GGA-PBE gives Mg₃Zn₃SSe₅ in P3m1, trigonal a direction-averaged hole mass mh (harmonic mean) of 0.452 mₑ.

GGA-PBEsol gives MgTiGeO5 in Amm2 (+2.4% biaxial strain in the (010) plane, other dimensions held) (remark: doubtful) a direction-averaged hole mass mh (harmonic mean) of 2.297 mₑ.

GGA-PBEsol predicts that a freestanding sheet of Hf₂TeSeS₂ has a direction-averaged hole mass mh (harmonic mean) of 0.194 mₑ.

PBE+D3 predicts that InGaO₃ in Cm, monoclinic (uniaxial strain ∥ [010]: +3%, transverse dimensions constant) has a direction-averaged hole mass mh (harmonic mean) of 3.124 mₑ, a strain energy per atom of 7.706 meV atom⁻¹ and a uniaxial stress (+ tensile, − compressive) of 6.382 GPa.

GGA-PBEsol gives InSc₂BN₄ in Cm, monoclinic (under biaxial strain of +0.75% in the (010) plane) (remark: doubtful) a direction-averaged hole mass mh (harmonic mean) of 1.169 mₑ.

r²SCAN predicts that TaVO₅ in Pmm2, orthorhombic ([010]–[001] shear strain: +1.5%) has a direction-averaged hole mass mh (harmonic mean) of 2.432 mₑ, a strain energy per atom of 0.556 meV atom⁻¹ and a shear stress of 0.913 GPa.

GGA-PBEsol predicts that Ba₃Al₂ZrO₈ in Cm, monoclinic has a direction-averaged hole mass mh (harmonic mean) of 1.718 mₑ.

PW91 predicts that GaAl3N4 in P3m1 has a direction-averaged hole mass mh (harmonic mean) of 0.697 mₑ.

mBJ gives KRbInAgCl₆ in F4̄3m, cubic (remark: doubtful) a direction-averaged hole mass mh (harmonic mean) of 0.974 mₑ.

PBEsol+D3 predicts that Mg₂Zn₃O₅ in R3m, rhombohedral (uniaxial strain ε = -3% along [0001]) has a direction-averaged hole mass mh (harmonic mean) of 0.820 mₑ, a strain energy per atom of 5.324 meV atom⁻¹ and a uniaxial stress (+ tensile, − compressive) of -4.750 GPa.

r²SCAN predicts that MgZnTe2 in P3m1 has a direction-averaged hole mass mh (harmonic mean) of 0.345 mₑ.

GGA-PBE gives AlB₂P₂As in I4̄m2, tetragonal a direction-averaged hole mass mh (harmonic mean) of 0.288 mₑ, a Hill shear modulus of 89.83 GPa, a Young's modulus (Voigt–Reuss–Hill average) of 213.9 GPa, an elastic stiffness coefficient c11 of 243.8 GPa and an elastic stiffness coefficient c12 of 25.44 GPa.

GGA-PBEsol predicts that Al₂ScN₃ in P3m1, trigonal (uniaxial strain ∥ [11̄00]: +4.5%, transverse dimensions constant) has a direction-averaged hole mass mh (harmonic mean) of 2.603 mₑ, a strain energy per atom of 21.02 meV atom⁻¹ and a uniaxial stress (+ tensile, − compressive) of 12.54 GPa.

r²SCAN predicts that Zn₂InAlO₅ in P6₃/mmc, hexagonal has a direction-averaged hole mass mh (harmonic mean) of 1.314 mₑ.

GGA-PBE predicts that HfZrSe4 in P21/m (-3% uniaxial strain along [100], other dimensions held) has a direction-averaged hole mass mh (harmonic mean) of 0.279 mₑ, a strain energy per atom of 7.935 meV atom⁻¹ and a uniaxial stress (+ tensile, − compressive) of -3.550 GPa.

LDA gives GaAlAs₂ in Cm, monoclinic (uniaxial strain ε = -1.6% along [100]) a direction-averaged hole mass mh (harmonic mean) of 0.145 mₑ.

GGA-PBEsol gives Li₂TaNbO₆ in R3̄, rhombohedral a direction-averaged hole mass mh (harmonic mean) of 1.686 mₑ, a Hill shear modulus of 99.42 GPa, a Young's modulus (Voigt–Reuss–Hill average) of 243.9 GPa, an elastic stiffness coefficient c11 of 270.4 GPa and an elastic stiffness coefficient c12 of 51.78 GPa.

GGA-PBE gives MgAl₂HfO₆ in Pmma, orthorhombic (ordered, space group Pmma, 67% unlike pairs) a direction-averaged hole mass mh (harmonic mean) of 1.211 mₑ, a highest zone-center phonon frequency of the computed cell of 762.4 cm^-1 and a ΔE vs. Imm2 order of 1.226 meV atom⁻¹.

GGA-PBE predicts that montroydite (HgO) has a direction-averaged hole mass mh (harmonic mean) of 1.264 mₑ.

LDA predicts that Cu₄In₃GaO₈ in P2/m, monoclinic (uniaxial strain ε = +1% along [100]) (remark: doubtful: the gap is so narrow that the bands may be inverted) has a direction-averaged hole mass mh (harmonic mean) of 1.426 mₑ.

mBJ gives Pb2ZrSnO6 in I4mm a direction-averaged hole mass mh (harmonic mean) of 0.785 mₑ.

GGA-PBE gives GeHf2N4 in Pm (remark: doubtful) a direction-averaged hole mass mh (harmonic mean) of 2.275 mₑ.

GGA-PBE predicts that vacancy-ordered double perovskite Rb₂PtBr₆ (same cell size and shape as K₂PtBr₆) (remark: doubtful) has a direction-averaged hole mass mh (harmonic mean) of 1.200 mₑ.

GGA-PBEsol gives MnN₂O₆ in Pa3̄, cubic (uniaxial strain ε = +2% along [111]) a direction-averaged hole mass mh (harmonic mean) of 3.637 mₑ, a maximum local spin moment of 4.493 Bohr magnetons, a strain energy per atom of 0.483 meV atom⁻¹ and a uniaxial stress (+ tensile, − compressive) of 0.871 GPa.

GGA-PBE gives Ge2SSe in P21/m (-2.4% uniaxial strain along [100], other dimensions held) a direction-averaged hole mass mh (harmonic mean) of 0.380 mₑ.

r²SCAN gives InAlN₂ in P3m1, trigonal a direction-averaged hole mass mh (harmonic mean) of 0.546 mₑ.

r²SCAN predicts that Y2GeSiO7 in C2/m (remark: doubtful) has a direction-averaged hole mass mh (harmonic mean) of 2.946 mₑ.

vdW-DF predicts that Mg₆CdZnO₈ in C2/m, monoclinic (uniaxial strain ε = +0.75% along [100]) has a direction-averaged hole mass mh (harmonic mean) of 1.126 mₑ, a strain energy per atom of 0.509 meV atom⁻¹ and a uniaxial stress (+ tensile, − compressive) of 2.000 GPa.

r²SCAN gives HfZrTiSiO8 in P2 (remark: doubtful) a direction-averaged hole mass mh (harmonic mean) of 2.770 mₑ.

PBEsol+U predicts that CdZn5S5Se in P3m1 has a direction-averaged hole mass mh (harmonic mean) of 0.433 mₑ.

r²SCAN predicts that B1 RbBr has a direction-averaged hole mass mh (harmonic mean) of 1.528 mₑ and a melting temperature Tm of 864.2 K. When RbBr (Fm-3m) is measured, the melting point is 680 °C (B1).

PBE+D3 predicts that Sn₂SSe₃ in P3̄m1, trigonal (under biaxial strain of +1% in the (0001) plane) has a direction-averaged hole mass mh (harmonic mean) of 0.589 mₑ, a strain energy per atom of 1.786 meV atom⁻¹ and an average in-plane stress (σxx + σyy)/2 (tensile > 0) of 1.088 GPa.